Calculated properties

crystal, symmetry, case, theory, remark, result
Sc2YN3, P-3m1, "temperature: 300, grain: 1", r2SCAN meta-GGA, -, lattice thermal conductivity along c at 300 K by the Boltzmann equation in r2SCAN 14.87 W/(m K)
SrPtIn, Pnma, (100) surface, r2SCAN meta-GGA, -, surface energy 0.88 J/m2
Rh2InSi, Pmmn, -, r2SCAN meta-GGA, -, net moment 0.00 μB/atom
Sc3GeN2, P63/mmc, -, anisotropic Eliashberg theory in PBEsol, -, superconducting temperature by anisotropic Eliashberg theory 0.5 K
As16S17, P2, -, HSE06 hybrid DFT, -, calculated least direct gap 2.31 eV
HfIr2Si, Cmcm, -, "r2SCAN, from the optical spectrum", -, plasma energy of the free electrons 3.34 eV
TaNbC2, R-3m, -, r2SCAN meta-GGA, -, energy of formation -0.67 eV/atom
Ca2NiWO6, P21/c, -, Boltzmann equation in r2SCAN+U, without scattering by spins, ratio of the best direction's lattice thermal conductivity to the worst's at 300 K by the Boltzmann equation in r2SCAN+U 1.20; lattice thermal conductivity in its worst direction at 300 K by the Boltzmann equation in r2SCAN+U 4.68 W/(m K); mean lattice thermal conductivity at 300 K by the Boltzmann equation in r2SCAN+U 5.10 W/(m K); mean lattice thermal conductivity in r2SCAN+U at 300 K in grains of 50 nm 3.2 W/(m K)
Cu2GeTe2Se, Cmc2_1, -, r2SCAN meta-GGA, -, net moment 0.00 μB/atom
(1 0 1)-oriented ordered Mg0.5Hg0.5SiP2 surface, I-4, -, r2SCAN+rVV10, may be polar, surface energy 1.10 J/m2
ordered RaHf0.75Ti0.25O3, P4/mmm, carriers: holes, "HSE06 with spin-orbit coupling where it matters, averaged at 300 K, over all directions", -, mean hole mass in HSE06 1.33 mₑ
Cu2InS3, Cc, temperature: 300, r2SCAN meta-GGA, "without scattering by electrons; metallic, and in good metals electrons carry most of the heat; the lattice part leaves out scattering by electrons, so may be too high", lattice thermal conductivity in its best direction at 300 K by the Boltzmann equation in r2SCAN 13.57 W/(m K); mean lattice thermal conductivity with one isotope of each element at 300 K by the Boltzmann equation in r2SCAN 12.89 W/(m K); lattice thermal conductivity along a at 300 K by the Boltzmann equation in r2SCAN 13.27 W/(m K); lattice thermal conductivity along b at 300 K by the Boltzmann equation in r2SCAN 12.12 W/(m K); lattice thermal conductivity along c at 300 K by the Boltzmann equation in r2SCAN 13.25 W/(m K)
(0 0 1)-oriented RhNiB surface, Pnma, nonmagnetic calculation, r2SCAN meta-GGA, -, work function 4.84 eV
WV7, Im-3m, -, r2SCAN meta-GGA, -, volume 13.6 Å³/atom
LiBS3, P21/c, -, G₀W₀@r2SCAN, -, "calculated excess of the least direct gap over the band gap by G0W0, before the exciton 0.22 eV"
ScLa3Se6, R-3, -, DD-RSH-CAM with spin-orbit coupling, -, calculated band gap 3.29 eV
Sr3AlO4F, I4/mcm, -, r2SCAN+rVV10, -, net moment 0.00 μB/atom
BaGeTeO6, P312, "wavelength: 355, thickness: 2000, diameter: 50, bias: 3, gap: HSE06, bands: semilocal", AMSET (on r2SCAN's bands), -, mobility of electrons in the photodiode 25.2 cm²/(V s); mobility of holes in the photodiode 1.6 cm²/(V s)
ordered MgSe0.75S0.25, R3m, -, "r2SCAN+rVV10, for one domain at 0 K", -, size of the longitudinal piezoelectric coefficient d along c 5.6 pC/N
Cu3NiO6, Cmmm, -, r2SCAN meta-GGA, -, volume 9.7 Å³/atom
NpPt4Ag, F-43m, -, r2SCAN+rVV10, -, volume 17.6 Å³/atom
ordered Mg0.25Cd0.25Zn0.5O, I-42m, -, perturbation theory (r2SCAN), -, "electronic permittivity, as AMSET was given it 4.2"
(1 2 0)-oriented Ga2Mg2SrN4 surface, P4/m, -, r2SCAN meta-GGA, -, surface energy 1.19 J/m2
AlHg2AgSe4, I-42m, -, r2SCAN meta-GGA, -, electronic permittivity by r2SCAN 8.96
Pb2YSbO6, Fm-3m, -, r2SCAN meta-GGA, -, density 8.28 g/cm³; energy above competing phases 66 meV/atom; cohesive energy 4.95 eV/atom
Zr8O3N, P2/m, -, r2SCAN meta-GGA, -, bulk modulus 166 GPa
iron(III) tantalate, P2/c, temperature: 300, Boltzmann equation in r2SCAN, -, "mean width of the phonons, as a share of their frequency, in r2SCAN at 300 K 2.1 %; share of the lattice thermal conductivity that is tunnelling between modes at 300 K by the Boltzmann equation in r2SCAN 5.63 %"
InPd2, Pnma, -, r2SCAN meta-GGA, -, width of the hyperbolic range of photon energy 0.00 eV; chroma C* 7.2; lightness L* 81; redness a* 2; yellowness b* 7; least plasma energy over polarisations 3.72 eV
Ga2Ge2Se5, Pna2_1, -, r2SCAN meta-GGA, -, lattice thermal conductivity along a at 300 K by the Boltzmann equation in r2SCAN 2.58 W/(m K); lattice thermal conductivity along b at 300 K by the Boltzmann equation in r2SCAN 2.09 W/(m K); lattice thermal conductivity along c at 300 K by the Boltzmann equation in r2SCAN 1.53 W/(m K); free path beyond which half of the heat is carried at 300 K by the Boltzmann equation in r2SCAN 63.5 nm; mean lattice thermal conductivity with one isotope of each element at 300 K by the Boltzmann equation in r2SCAN 2.11 W/(m K); share of the heat-carrying phonons' scattering that is by four-phonon collisions at 300 K by the Boltzmann equation in r2SCAN 6.5 %
IrCa3Si3, Cmcm, -, anisotropic Eliashberg theory in r2SCAN, -, superconducting temperature by anisotropic Eliashberg theory in r2SCAN 0.1 K
Au4GeO4, P4_2/n, -, "AMSET without the carriers' screening of phonons (r2SCAN's bands fitted to HSE06's, with spin-orbit coupling)", -, mobility of holes at 600 K by AMSET 9 cm²/(V s); peak power factor with holes at 600 K by AMSET 11.3 μW/(cm K²); Seebeck coefficient with 10¹⁹ holes per cm³ at 600 K by AMSET 499 μV/K; peak figure of merit with holes at 600 K for an assumed lattice 0.54; mobility of holes at 600 K by AMSET along the second-best axis 10 cm²/(V s); rate at which polar phonons scatter holes in the pure crystal at 600 K 72.2 per ps
HfLaSbO6, P312, -, r2SCAN meta-GGA, -, lattice thermal conductivity along a at 300 K by the Boltzmann equation in r2SCAN 6.74 W/(m K); lattice thermal conductivity along b at 300 K by the Boltzmann equation in r2SCAN 6.74 W/(m K); lattice thermal conductivity along c at 300 K by the Boltzmann equation in r2SCAN 4.72 W/(m K); free path beyond which half of the heat is carried at 300 K by the Boltzmann equation in r2SCAN 29.4 nm; mean lattice thermal conductivity with one isotope of each element at 300 K by the Boltzmann equation in r2SCAN 6.08 W/(m K); share of the heat-carrying phonons' scattering that is by four-phonon collisions at 300 K by the Boltzmann equation in r2SCAN 3.9 %